Calculated properties

Calculations on the cadmium lanthanum manganese oxide CdLa<sub>2</sub>MnO<sub>6</sub> (No. 148) (lattice parameters set to MgLa<sub>2</sub>MnO<sub>6</sub> values) with vdW-DF-cx yield a maximum site-projected spin moment of 2.496 μB.

With DFT-LDA, we obtain for the barium gold copper arsenide Ba<sub>2</sub>AuCuAs<sub>2</sub> (No. 187) (at 4 gigapascals) a density of electronic states g(E) within roughly 0.2 eV on either side of the Fermi level of 0.110 states/eV per atom.